DFT results

rhombohedral Y₂InAs (yttrium indium arsenide) (space group R3̄m) by r²SCAN+rVV10 -> reflectivity (450 nm) 40 %, reflectivity (550 nm) 42 %, reflectivity (633 nm) 41 %, reflectivity (650 nm) 40 %
Pd3PtZn (space group C2/c) by r2SCAN -> reflectivity (450 nm) 60 %, reflectivity (550 nm) 64 %, reflectivity (633 nm) 67 %, reflectivity (650 nm) 68 %
tetragonal Mg-Zn compound Mg₈Zn (space group I4/mmm) by r2SCAN -> reflectivity (450 nm) 91 %, reflectivity (550 nm) 91 %, reflectivity (633 nm) 91 %, reflectivity (650 nm) 91 %
Zr2Rh3Cu4 (space group C2/m) by r2SCAN -> reflectivity (450 nm) 56 %, reflectivity (550 nm) 54 %, reflectivity (633 nm) 50 %, reflectivity (650 nm) 50 %
tetragonal Y-Mg-Au compound YMgAu₂ (space group P4/mmm) by r2SCAN -> reflectivity (450 nm) 47 %, reflectivity (550 nm) 73 %, reflectivity (633 nm) 79 %, reflectivity (650 nm) 79 %
orthorhombic Hf₃Nb₂B₆ (hafnium niobium boride) (space group Cmmm) by r2SCAN -> reflectivity (450 nm) 46 %, reflectivity (550 nm) 45 %, reflectivity (633 nm) 44 %, reflectivity (650 nm) 44 %
Hf4BN2 (space group Cmcm) by r2SCAN -> reflectivity (450 nm) 41 %, reflectivity (550 nm) 47 %, reflectivity (633 nm) 52 %, reflectivity (650 nm) 53 %
hexagonal Pt₂InSb (platinum indium antimonide) (space group P6̄m2) by r2SCAN -> reflectivity (450 nm) 54 %, reflectivity (550 nm) 54 %, reflectivity (633 nm) 57 %, reflectivity (650 nm) 57 %
filled skutterudite Fe₄PrP₁₂ by r2SCAN -> reflectivity (450 nm) 46 %, reflectivity (550 nm) 47 %, reflectivity (633 nm) 48 %, reflectivity (650 nm) 48 %
tetragonal SrMg₂AuSi (strontium magnesium gold silicide) (space group I4mm) by r2SCAN -> reflectivity (450 nm) 57 %, reflectivity (550 nm) 56 %, reflectivity (633 nm) 51 %, reflectivity (650 nm) 50 %
monoclinic BaSrLa₂Se₄ (barium strontium lanthanum selenide) (space group P2/m) by r²SCAN+rVV10 -> reflectivity (450 nm) 10 %, reflectivity (550 nm) 9 %, reflectivity (633 nm) 14 %, reflectivity (650 nm) 15 %
CaCu2Si (space group Cmcm) by r2SCAN -> reflectivity (450 nm) 43 %, reflectivity (550 nm) 38 %, reflectivity (633 nm) 43 %, reflectivity (650 nm) 44 %
cubic Sr₃Pd₄Ge₄ (strontium palladium germanide) (space group I4̄3m) by r2SCAN -> reflectivity (450 nm) 42 %, reflectivity (550 nm) 54 %, reflectivity (633 nm) 52 %, reflectivity (650 nm) 51 %
monoclinic Ba-Ag-In compound Ba₃Ag₂In₄ (space group C2/m) by r2SCAN -> reflectivity (450 nm) 49 %, reflectivity (550 nm) 52 %, reflectivity (633 nm) 54 %, reflectivity (650 nm) 55 %
orthorhombic Sr-Pd-Pt-Zn compound Sr₂PdPtZn (space group Imm2) by r2SCAN -> reflectivity (450 nm) 41 %, reflectivity (550 nm) 46 %, reflectivity (633 nm) 43 %, reflectivity (650 nm) 46 %
tetragonal Th-Zn-Ga compound ThZn₄Ga₃ (space group P4/mmm) by r2SCAN -> reflectivity (450 nm) 63 %, reflectivity (550 nm) 57 %, reflectivity (633 nm) 54 %, reflectivity (650 nm) 53 %